DFT results

Formula; System; Method; Remark; Result
half-monolayer (2×1) phase of O in triply coordinated sites on Mo(110); "Si atom (in SiH3; bonded to 3 H, and to O of the surface) of reacted SiH4 (split into SiH3 (on O) and H (on Mo)), coverage 0.89 per nm²"; PBEsol ΔSCF on r2SCAN+rVV10 geometries; "its lab check passed, but had no case like this; other products may be lower"; binding energy E_b of the silicon 2p3/2 level with respect to the Fermi energy after calibration to one experimental line 101.22 eV
bare β-Si3N4(0001); "surface Si atom (bonded to 3 N, and to Cl of the adsorbate; 0.2 Å below the adsorbate-free surface's top heavy atom) beside the adsorbed product of the step HfCl4 → HfCl3* + Cl*, coverage 0.67 per nm²"; HSE06 ΔSCF on r2SCAN+rVV10 geometries; "its lab check passed, but had no case like this; the surface is metastable, as it has a lower form; the product may have lower forms"; "Si 2p3/2 binding energy (referenced to the vacuum level of the adsorbate-free surface, calibrated to one measured line) 106.53 eV; ΔE_B(Si 2p3/2) relative to the substrate line -0.28 eV"